Calculated properties

r²SCAN with HSE06 band edges run on Sc3Si5/CdSe(000-1) contact (remark: this method failed a lab check: a barrier's change between two contacts on one III–V crystal; this method failed a lab check: a barrier's change between two nitrides or other such compounds on Si or Ge) finished: n-type barrier height = -0.35 eV, p-type barrier height = 1.77 eV
r²SCAN with HSE06 band edges run on Sc3RuC4/BP(001) contact (remark: this method failed its lab check) finished: n-type barrier height = 0.67 eV, p-type barrier height = 1.27 eV
r²SCAN with HSE06 band edges run on VGe2/Ge(111) contact finished: n-type barrier height = 0.67 eV, p-type barrier height = -0.02 eV
r²SCAN with HSE06 band edges run on Pt2Si/In2AsP(110) contact (remark: this method failed a lab check: a barrier's change between two contacts on one III–V crystal; this method failed a lab check: a barrier's change between two nitrides or other such compounds on Si or Ge) finished: n-type barrier height = -0.07 eV, p-type barrier height = 0.82 eV